Compound, Theory, Interfacial energy γ [J m⁻²]
NbS/Ge(100) interface, r2SCAN, 0.31
SrSi/Ge(100) interface, r2SCAN, -0.27
HfOs/AlGaN2(0001) interface, r2SCAN, 1.68
Y2C/ZnO(000-1) interface, r2SCAN, -8.41
Mg2Au on 3C-SiC(110), r2SCAN, 2.16
La2Sb on AlGaN2(10-10), r2SCAN, 0.24
Ba/Si(100) interface, r2SCAN, -0.45
Pt2Si/InAs(110) interface, r2SCAN, 1.03
YPd3/InP(100) interface, r2SCAN, 0.11
PdZn/6H-SiC(0001) interface, r2SCAN, 1.71
Ba/CdZnTe2(110) interface, r2SCAN, -2.92
PtAl2/InAs(100) interface, r2SCAN, 0.98
"Ni3Si/Si(111) interface, with H segregation", r2SCAN, 0.56
Ru/β-Ga2O3(-201) interface, r2SCAN, 3.01
Hf5Si3/GaN(000-1) interface, r2SCAN, 0.58
VRh3/diamond(111) interface, r2SCAN, 3.37
ScCu2Ga on Ge(110), r2SCAN, 0.15
Nb3Ge/H-terminated diamond(111) interface, r2SCAN, 0.79
Ca2In on Cd2SeTe(001), r2SCAN, -2.55
HfN/6H-SiC(000-1) interface, r2SCAN, 0.67
ZrRuSi/ZnO(0001) interface, r2SCAN, -2.19
ZrGe on InAlP2(001), r2SCAN, 0.36
MoP/AlGaN2(000-1) interface, r2SCAN, 0.92
ZrGe2/BP(001) interface, r2SCAN, 1.00